DFT results

OFR2 predicts that a neutral Ga-on-Sb antisite (site 3 of 3) in Ga8P3As2Sb3 (space group P3m1) (48-atom cell, from the pure elements) (remark: doubtful: it includes the strain energy of another functional's geometry) has a formation energy of 0.68 eV.
PBEsol gives copper nickel oxide (CuNiO$_{2}$) (space group No. 12) a magnetic moment of 0.25 μB/atom.